Calculated properties

pristine (-111) facet of m-ZrO2, Ti atom (bonded to 4 N, and to 2 O of the surface) of intact adsorbed Ti(NMe2)4, surface coverage 0.75 nm⁻² / PBEsol ΔSCF on r2SCAN+rVV10 geometries (remark: its lab check passed, but had no case like this; its calibration, in a metal, may not carry over; less sure for a transition metal in a compound) / Ti 2p3/2 binding energy (referenced to the vacuum level of the adsorbate-free surface, calibrated to one measured line): 461.13 eV
clean (100) surface of TiN, surface Ti atom (bonded to 5 N, and to 2 C of the adsorbate; 0.3 Å above the adsorbate-free surface's top heavy atom) beside intact adsorbed RuCpEt(CO)2, surface coverage 0.86 nm⁻² / r2SCAN ΔSCF on r2SCAN+rVV10 geometries (remark: its lab check passed, but had no case like this; its calibration, in a metal, may not carry over) / binding energy of the Ti 2p3/2 photoemission line (zero at the Fermi level, calibrated using one measured line): 454.91 eV
bare anatase TiO2(101), surface Ti atom (bonded to 5 O, and to N of the adsorbate; 0.6 Å below the adsorbate-free surface's top heavy atom; one of 3 alike) beside the adsorbed product of the step Ta(NMe2)5 → Ta(NMe2)4* + NMe2*, coverage 0.86 per nm² / PBEsol ΔSCF on r2SCAN+rVV10 geometries (remark: its lab check passed, but had no case like this; its calibration, in a metal, may not carry over; the product may have lower forms; less sure, as electrons probably drifted into a level that the hole pulls down; less sure for a transition metal in a compound) / Ti 2p3/2 binding energy (referenced to the vacuum level of the adsorbate-free surface, calibrated to one measured line): 462.67 eV
amorphous InGaZnO4 with 6.9 OH groups/nm², Ti atom (in C6H15O3Ti; bonded to 3 O, and to 2 O of the surface) of the adsorbed product of the step O-Ti(OiPr)3* + H2O → O-Ti(OH)(OiPr)2* + iPrOH (earlier: Ti(OiPr)4 binds at O-H and loses OiPr as iPrOH), surface coverage 0.86 nm⁻² / r2SCAN ΔSCF on r2SCAN+rVV10 geometries (remark: its lab check passed, but had no case like this; one small patch, and a learned potential made the glass; the surface is metastable, as it has a lower form; its calibration, in a metal, may not carry over; the product may have lower forms; less sure for a transition metal in a compound) / Ti 2p3/2 binding energy (referenced to the vacuum level of the adsorbate-free surface, calibrated to one measured line): 462.23 eV
(101) surface of α-cristobalite SiO2 bearing 2.4 trimethylsiloxy and 2.4 OH groups per square nanometer, Ti atom (bonded to 4 F, and to O of the surface) of intact adsorbed TiF4, surface coverage 0.61 nm⁻² / HSE06 ΔSCF on r2SCAN+rVV10 geometries (remark: its lab check passed, but had no case like this; one of several forms of this termination; its calibration, in a metal, may not carry over; less sure, as electrons probably drifted into a level that the hole pulls down; functionals disagree widely; less sure for a transition metal in a compound) / Ti 2p3/2 binding energy (referenced to the vacuum level of the adsorbate-free surface, calibrated to one measured line): 465.20 eV
bare Ti(0001), surface Ti atom (bonded to 10 Ti, and to 2 C, 2 O and Mo of the adsorbate; 0.1 Å below the adsorbate-free surface's top heavy atom) beside reacted Mo(CO)6 (split into C4MoO4 (on Ti), C (on Ti), O (on Ti) and CO (on Ti)), coverage 0.84 per nm² / r2SCAN ΔSCF on r2SCAN+rVV10 geometries (remark: its lab check passed, but had no case like this; other products may be lower) / binding energy of the Ti 2p3/2 photoemission line (zero at the Fermi level, calibrated using one measured line): 453.82 eV / binding energy offset of the titanium 2p3/2 photoemission peak from the substrate's own peak: 0.09 eV / initial-state contribution to the substrate-referenced titanium 2p3/2 binding-energy shift: -0.07 eV / final-state contribution to the Ti 2p3/2 core-level shift relative to the substrate peak: 0.16 eV
clean C54 TiSi2(001) surface, surface Ti atom (bonded to 8 Si, and to N of the adsorbate; 0.2 Å above the adsorbate-free surface's top heavy atom; one of 2 alike) beside intact adsorbed ZrCp(NMe2)3, surface coverage 0.64 nm⁻² / r2SCAN ΔSCF on r2SCAN+rVV10 geometries (remark: its lab check passed, but had no case like this; the thin slab distorts; the surface is metastable, as it has a lower form; its calibration, in a metal, may not carry over; at best metastable, as a reacted form is lower) / binding energy of the Ti 2p3/2 photoemission line (zero at the Fermi level, calibrated using one measured line): 454.14 eV
metal-insulator-metal stack of monoclinic (010) HfO2 with (001) TiN electrodes and an additional oxygen dose of 3.7 × 10¹⁴ atoms/cm², Ti atom (bonded to 5 N at 2.02 to 2.21 Å and 1 H at 2.10 Å; bonded to the added H; in the electrode's outer plane) at H on O's site (2.0 Å into the monoclinic HfO2(010) from the electrode's outer plane) in a stack / PBEsol ΔSCF on r2SCAN geometries (remark: atoms' shifts narrowly missed their lab check; one small model of the interface) / Ti 2p3/2 CEBE (zero at E_F, scale calibrated to one measured line): 455.65 eV / ΔE_B(Ti 2p) relative to the electrode-interior average without the defect: 0.22 eV / initial-state component of the Ti 2p binding-energy shift, referenced to the average peak position inside the electrode in the defect-free structure: 0.21 eV / contribution of final-state effects to the titanium 2p XPS shift from the mean peak position inside the electrode of the defect-free system: 0.01 eV
TiN(001)/a-Ta2O5/TiN(001) stack with 5.2 extra O atoms per nm², Ti atom (bonded to 5 N at 1.93 to 2.13 Å; 2.2 Å from the defect's centre; in the electrode's outer plane) at an O vacancy (1.9 Å into the amorphous Ta2O5 from the electrode's outer plane) in a stack / PBEsol ΔSCF on r2SCAN geometries (remark: atoms' shifts narrowly missed their lab check; one small model of the interface; a lower structure may be missing) / Ti 2p3/2 CEBE (zero at E_F, scale calibrated to one measured line): 455.92 eV / ΔE_B(Ti 2p) relative to the electrode-interior average without the defect: 0.42 eV / initial-state component of the Ti 2p binding-energy shift, referenced to the average peak position inside the electrode in the defect-free structure: 0.36 eV / contribution of final-state effects to the titanium 2p XPS shift from the mean peak position inside the electrode of the defect-free system: 0.06 eV
AlN(10-10) slab with each top Al terminated by a single NH2 and each top N by a single H, Ti atom (in Cl3Ti; bonded to 3 Cl, and to 2 N of the surface) of the adsorbed product of the step N-H* + TiCl4 → N-TiCl3* + HCl, surface coverage 1.08 nm⁻² / PBEsol ΔSCF on r2SCAN+rVV10 geometries (remark: its lab check passed, but had no case like this; its calibration, in a metal, may not carry over; the product may have lower forms; less sure for a transition metal in a compound) / Ti 2p3/2 binding energy (referenced to the vacuum level of the adsorbate-free surface, calibrated to one measured line): 459.47 eV
bare Cu(100) slab, Ti atom (in C6H18N3Ti; bonded to 3 N, and to 3 Cu of the surface) of the adsorbed product of the step Ti(NMe2)4 → Ti(NMe2)3* + NMe2*, surface coverage 0.99 nm⁻² / r2SCAN ΔSCF on r2SCAN+rVV10 geometries (remark: its lab check passed, but had no case like this; its calibration, in a metal, may not carry over; the product may have lower forms; less sure for a transition metal in a compound) / binding energy of the Ti 2p3/2 photoemission line (zero at the Fermi level, calibrated using one measured line): 455.14 eV
Si(100)-2×1 surface saturated with H–Si–Si–OH dimers, all oriented the same way within a row, Ti atom (bonded to 4 I, and to O of the surface) of intact adsorbed TiI4, surface coverage 0.85 nm⁻² / PBEsol ΔSCF on r2SCAN+rVV10 geometries (remark: its lab check passed, but had no case like this; the surface is metastable, as it has a lower form; its calibration, in a metal, may not carry over; less sure, as electrons probably drifted into a level that the hole pulls down; less sure for a transition metal in a compound) / Ti 2p3/2 binding energy (referenced to the vacuum level of the adsorbate-free surface, calibrated to one measured line): 460.61 eV
amorphous Ta2O5 with 4.7 OH groups/nm², Ti atom (in Cl3Ti; bonded to 3 Cl, and to 3 O of the surface) of the adsorbed product of the step O-H* + TiCl4 → O-TiCl3* + HCl, surface coverage 0.79 nm⁻² / r2SCAN ΔSCF on r2SCAN+rVV10 geometries (remark: its lab check passed, but had no case like this; one small patch, and a learned potential made the glass; the surface is metastable, as it has a lower form; its calibration, in a metal, may not carry over; the product may have lower forms; less sure, as electrons probably drifted into a level that the hole pulls down; less sure for a transition metal in a compound) / Ti 2p3/2 binding energy (referenced to the vacuum level of the adsorbate-free surface, calibrated to one measured line): 462.85 eV
4H-SiC(0001) surface functionalized with one OH at each top-layer Si site, Ti atom (in C6H18N3Ti; bonded to 3 N, and to O of the surface) of the adsorbed product of the step O-H* + Ti(NMe2)4 → O-Ti(NMe2)3* + HNMe2, surface coverage 1.02 nm⁻² / HSE06 ΔSCF on r2SCAN+rVV10 geometries (remark: its lab check passed, but had no case like this; an idealized termination; its calibration, in a metal, may not carry over; the product may have lower forms; less sure for a transition metal in a compound) / Ti 2p3/2 binding energy (referenced to the vacuum level of the adsorbate-free surface, calibrated to one measured line): 461.30 eV
amorphous HfO2 between Ti3AlC(001) electrodes, Ti atom (bonded to 1 C at 2.12 Å, 4 Al at 2.80 to 3.05 Å and 4 Ti at 2.90 to 2.93 Å; 2.1 Å from the defect's centre; 4.1 Å into the electrode from the electrode's outer plane) at a C vacancy (2.0 Å into the electrode from the electrode's outer plane) in a stack / r2SCAN ΔSCF (remark: atoms' shifts narrowly missed their lab check; one small model of the interface; the stack's own moments are left out) / Ti 2p3/2 CEBE (zero at E_F, scale calibrated to one measured line): 454.06 eV / ΔE_B(Ti 2p) relative to the electrode-interior average without the defect: -0.16 eV
Ir(111)-(2×2)-O (θ = 1/4, fcc sites), Ti atom (in Br3Ti; bonded to 3 Br, and to 2 O of the surface) of reacted TiBr4 (split into Br3Ti (on Ir and O) and Br (on Ir)), surface coverage 0.98 nm⁻² / RPBE ΔSCF on r2SCAN+rVV10 geometries (remark: its lab check passed, but had no case like this; its calibration, in a metal, may not carry over; other products may be lower; less sure for a transition metal in a compound) / binding energy of the Ti 2p3/2 photoemission line (zero at the Fermi level, calibrated using one measured line): 455.21 eV